First-principles data

DFT (r2SCAN) predicts that NbNi4Ga [C2/m, #12] (+2% biaxial strain in the (010) plane) has a density of states N(E) averaged over approximately EF ± 0.2 eV of 0.730 states/eV per atom, an energy relative to the unstrained structure of 4.230 meV per atom and a half-trace of the in-plane stress tensor (compression negative) of 2.444 GPa.
DFT (PBEsol) gives MgSc2Pd3 [P4/mmm, #123] a B0 of 115 GPa.
WC predicts that FeCo3Pt2 [P2/m] has a magnetic moment per atom of 1.40 μB per atom.
hybrid DFT (HSE06) gives Pb3Zn3SeTe5 [P3m1] (at 1.5 GPa) a theoretical band gap of 0.48 eV.
HSEsol predicts that AgNi5 [Pmmm, #47] (remark: doubtful: the cell isn't fully relaxed) has a theoretical band gap of 0.00 eV.
rev-vdW-DF2 predicts that SnZrSe4 [I-4] has an atomic volume of 31.3 Å3/atom.
r2SCAN+SOC predicts that CdSnAsSb [I212121, #24] has an E_f of -0.13 eV per atom.
r2SCAN+D3(BJ) gives In2Sb2Te3Se3 [Pm, #6] (remark: doubtful) an electron band mass of 0.22 m_0.